Simulation summary

| compound | symmetry | system | theory | remark | result | experiment |
|---|---|---|---|---|---|---|
| CsTlNpF₆ | P312 | - | r²SCAN | - | calculated energy gap 2.00 eV | - |
| AgCoIrF₆ | P3̄1c | 193Ir Mössbauer spectrum | r²SCAN | - | quadrupolar splitting for Ir -0.75 mm/s; EFG tensor eigenvalue Vzz for Ir -4.87 ×10²¹ V/m²; asymmetry parameter of the electric field gradient at Ir 0.00 | - |
| LaScS3 | Pnma | - | r2SCAN+SOC | - | intrinsic Seebeck coefficient at 900 K with DOS scattering 936 μV K⁻¹ | - |
| ZnO | - | with r2SCAN cell and atomic positions | G0W0@HSE06 | - | calculated smallest direct band-gap energy Eg,dir 3.81 eV | band gap = 3.2 eV (wurtzite) |
| alpha-B₂O₃ | - | - | r²SCAN | - | electron polaron effective mass 4.5 m0 | - |
| Nb₂Co₂Pt | P4/mbm | - | r²SCAN | The state that began with all its spins parallel has moments of quite other sizes, and lies 11 meV per spin above this order in r2SCAN, which is far less than in the model. So its spins don't follow the model, and none of these values can be relied on | mean spins by Hirshfeld partitioning (Co) 0.69 μB | - |
| F-43m InAs(100) on I-42d ZnSnAs2(100), fit 3 | - | - | r2SCAN+rVV10 with dielectric-dependent hybrid r2SCAN band edges | not checked against measurements | VBO (InAs relative to ZnSnAs₂) -0.11 eV; CBO (InAs relative to ZnSnAs₂) -0.45 eV | - |
| PdAuSe₄ | P2/m | - | r²SCAN | - | EFG tensor eigenvalue Vzz for Au 26.9 ×10²¹ V/m²; asymmetry parameter of the electric field gradient at Au 0.35; abs(CQ) for Au 355 MHz; highest nuclear quadrupole resonance frequency of gold 181 MHz | - |
| InSiTe3 | C2/m | - | r2SCAN+rVV10 | - | rms displacement u_rms of In along [100] at T = 298 K 0.117 angstrom; rms displacement of In along the b axis at 298 K 0.118 angstrom; r.m.s. amplitude of thermal vibration of In along the c-axis at T = 298 K 0.155 angstrom; rms displacement u_rms of Si along [100] at T = 298 K 0.101 angstrom; rms displacement of Si along the b axis at 298 K 0.101 angstrom; r.m.s. amplitude of thermal vibration of Si along the c-axis at T = 298 K 0.129 angstrom | - |
| HoBi(AsO₄)₂ | I4̄m2 | - | HSE | 4f levels left out | calculated SOC-corrected band gap 4.17 eV; calculated lowest direct bandgap including spin-orbit interaction 4.24 eV | - |
| Ca₂La₂PdPt₂ | C2/m | - | r²SCAN | - | EFG tensor eigenvalue Vzz for Pt -14.7 ×10²¹ V/m²; asymmetry parameter of the electric field gradient at Pt 0.11 | - |
| cotunnite HfO2 | Pnma | Zr on Hf's site, in the growth that favours it most | r2SCAN with HSE06 band edges | further charges may be stable | energy of defect formation with the Fermi level at the gap centre 0.39 eV | - |
| CrNi2Cu | P4/mmm | - | r2SCAN+SOC | - | mL(Cr) with spins along the c direction -0.007 μ_B; Cr orbital moment for magnetization along the a axis 0.005 μ_B | - |
| La₂AuGa₃ | Fmmm | - | r²SCAN | - | EFG tensor eigenvalue Vzz for Au 50.6 ×10²¹ V/m²; asymmetry parameter of the electric field gradient at Au 0.02; abs(CQ) for Au 670 MHz; highest nuclear quadrupole resonance frequency of gold 335 MHz | - |
| Fe₇Ga | I4/mmm | - | r2SCAN+SOC | - | magnetocrystalline anisotropy coefficient 0.45 MJ/m³; magnetic anisotropy ΔE 0.038 meV per magnetic atom; anisotropy field Ba 0.52 T; κ (magnetic hardness) 0.34; theoretical maximum energy product 692 kJ/m³ | Fe0.875Ga0.125 (alloy, Im-3m): magnetic anisotropy constant = 0.055 MJ/m³ (single crystal) |
| Fe₂GaAl | P4/mmm | - | r²SCAN | - | volume per atom 12.8 Å^3/atom | - |